Computed values

crystal	space group	system	theory	remark	result
the reaction Al(Me-amd)(CH3)2* → Al(Me-amd)(CH3)* + CH3* on Al-terminated θ-CuAl2(001)	-	Me-amd: N,N'-dimethylacetamidinate	RPBE//rev-vdW-DF2	this method puts whole depositions too far uphill	reaction energy relative to isolated adsorbed species, without coadsorbate interactions -0.34 eV
V_O+NH near the interface of amorphous Al2O3 on amorphous InGaZn4O7	-	at a depth of 0.2 Å in amorphous Al2O3 from interface 1	DFT (r2SCAN)	one site in one model; a nearby site is lower; a lower state of another sort isn't counted; a lower structure may be missing; not checked against measurements	binding energy of NH relative to the free radical (Fermi energy at the centre of the band gap of amorphous InGaZn4O7, positive if favourable) 3.33 eV; E_bind relative to a free NH radical (Fermi energy at the CBM of amorphous InGaZn4O7, positive for exothermic binding) 4.65 eV
monoclinic HfO2	P21/c	Si on Hf's site next to a vacancy of O, in its lowest form at each charge	DFT (r2SCAN)	the supercell may bias an open shell's anisotropy; not checked against measurements	biaxial strain coefficient of the formation energy ((001) plane, tensile strain positive) in charge state -1, Fermi energy at the valence-band maximum -34 meV/%; strain derivative of the defect formation energy under uniaxial tension along [100], charge state -1, Fermi level at the VBM -93 meV/%
TaF + O channel of gas-phase TaOF dissociation	-	-	B2GP-PLYP-D3(BJ)//ωB97X-D3(BJ)	not checked against measurements; spin-contaminated	energy required to break the bond at T = 0 K 8.01 eV
dissociation of adsorbed CH2C into adsorbed CHC and H on Mo(110)	-	-	r2SCAN+rVV10//rev-vdW-DF2	not checked against measurements	reaction energy relative to isolated adsorbed species, without coadsorbate interactions -1.05 eV
wurtzite GaN co-doped with Zn (33.3% of cation sites) and Nb (16.7% of cation sites)	-	zero pressure, one Ga24Zn16Nb8N48 SQS	DFT (r2SCAN)	not checked against measurements	piezoelectrically stiffened longitudinal sound velocity along the c axis 6.66 km/s
gas-phase ligand exchange Pt(CH3)2(cod) + BH3 → PtH(CH3)(cod) + BH2CH3	-	cod: 1,5-cyclooctadiene	ωB97M-V//ωB97X-D3(BJ)	not checked against measurements	enthalpy barrier at 298 K with respect to the free reactants on the singlet potential energy surface -13.7 kJ/mol
polar Pca2₁ Hf0.5Zr0.5O2 containing Sc on 6.25% of cation sites together with compensating O-site vacancies on 1.56% of O sites	-	(111) film, +1% biaxial strain, Hf15Zr15Sc2O63 SQS cell, homogeneous polarization switching via the tetragonal phase	DFT (r2SCAN)	not checked against measurements	barrier height for polarization switching 44.8 meV per formula unit; E_reversed − E_initial (dopants fixed in place) 6.9 meV per formula unit; spontaneous polarization P_s (half the switched charge along c) 46.0 μC/cm2
amorphous SiO2 with 4.1 OH per nm²	-	reaction O-H* + Ru(EtCp)2 → O-Ru(EtCp)* + EtCpH (Ru(EtCp)2 = bis(ethylcyclopentadienyl)ruthenium) at a full inhibitor layer of butyltrihydroxysilane (bound by Si(nBu)(OH)3 + H* → SiC4H11O2* + H2O; 2.8 per nm²), less one molecule per cell,, 1.45 nm² cell	r2SCAN+rVV10	an unconfirmed saddle; one patch of a glass that a learned potential made; the slab has a lower form	Bader net atomic charge of the reacting O at the saddle point -1.46 e; Bader net atomic charge of the reacting H at the saddle point 0.45 e; Bader net atomic charge of the reacting Ru at the saddle point 0.78 e; Bader net atomic charge of the reacting C at the saddle point -0.20 e
orthorhombic TiSi2 (titanium disilicide)	Fddd	P interstitial, P kicks out one Si and occupies its site, PH3 and H2 partial pressures of 1 bar each, neglecting compound formation	RPBE on rescaled r2SCAN geometries	not checked against measurements; a lower, broken-up form of the interstitial isn't counted	log10 of the phosphorus solubility (atoms per host atom) at 100 °C -30.5; log10 of the phosphorus solubility (atoms per host atom) at 400 °C -16.2; log10 of the phosphorus solubility (atoms per host atom) at 800 °C -9.5
amorphous Si3N4, surface groups: 4.3 NH2/nm² + 4.3 NH/nm²	-	reaction N-H* + HfCl4 → N-HfCl3* + HCl at a full inhibitor layer of 1,2,4-triazole (bound by triazole + NH2* → C2H2N3* + NH3; 3.4 per nm²), simulation cell cross-section 1.16 nm²	optB88-vdW//r2SCAN+rVV10	not checked against measurements; its edge-sharing tetrahedra may be unusually reactive; one patch of a glass that a learned potential made; the slab has a lower form	apparent barrier (transition state vs. separated reactants) 0.40 eV; E_a from the adsorbed state 1.94 eV; change in transition-state energy due to the inhibitor (inhibited − uninhibited, most favorable site on each) 1.62 eV; reaction energy before product desorption, relative to the separated reactants -0.12 eV; net reaction energy with reactants and products at infinite separation 0.27 eV
O vacancy next to 2 substitutional N on 2 neighboring O sites, near the interface of amorphous HfO2 on amorphous In2O3	-	at a depth of 1.3 Å in amorphous In2O3 from interface 1	HISS	one site in one model; a nearby site is lower; a lower state of another sort isn't counted; a lower structure may be missing; not checked against measurements	passivation energy relative to N2 and O2 molecular reservoirs (negative = exothermic), E_F at midgap of amorphous In2O3 8.07 eV
w-Zn0.67Mg0.33O with 8.33% La and 4.17% compensating vacancies on the cation sublattice	-	zero stress, single Zn26Mg16La4O48 SQS, monodomain state	r2SCAN+rVV10	-	clamped-ion piezoelectric stress constant e33 -0.45 C/m2; ionic contribution to the piezoelectric coefficient e33 1.94 C/m2; clamped-ion elastic stiffness C33 272 GPa
one excess H2O in molecular or dissociated (2 OH) form in a-InGaZnO4 generated by melt quenching at 3 K/ps	-	at a site beside a void where it rests at charge 0 as a whole molecule, with O bonded to Zn at 2.08 Å, Fermi level at the conduction band minimum, against water vapour	HISS	a learned potential made the glass; not checked against measurements, and a related check on crystals missed; without dispersion; one site in one model	E_f (q = 0) -0.18 eV
second transition state in the aqueous cleavage of the Si-O bond of Si(CH=CH2)(OH)2-OSiH3 (a cluster model of a low-k film or a silane's monolayer) by water	-	3 further explicit waters, in pure water, associative path; at this point: Si-O breaks and H transfer	ωB97M-V/SMD//B3LYP-D4	-	Wiberg bond index of the Si–O bond to the leaving group 0.40; intrinsic atomic orbital (IAO) charge on the Si center 1.77 e; intrinsic atomic orbital (IAO) charge of the departing oxygen -0.93 e
La at Hf's lattice site in an m-HfO2(010) stack between Pt(111) electrodes	-	2.3 Å from the outermost electrode plane at interface 1, site bonded to 7 O, 9.4×10¹³ cm⁻²	LAK	one site in one model; includes another atom's leaving its site; run without spin; only its sign was checked against measurements	electron Schottky barrier shift (positive if the effective work function rises) -0.02 eV